DFT results

Calculations on Mg3Ni2PdGa3 (P-6) with HSE06 hybrid DFT yield a computed band gap of 0.00 eV.
Calculations on the (010) face of Mg3S2Se (Immm, no. 71) (10.6 Å thick) with r2SCAN+D4 yield a computed band gap of 2.85 eV.
Calculations on CuPd4 (Fmmm, no. 69) with DFT-LDA yield a computed band gap of 0.00 eV.
Calculations on Bi2Pb2AsPO10 (P1, no. 1) with HSE06 hybrid DFT yield a computed band gap of 4.45 eV.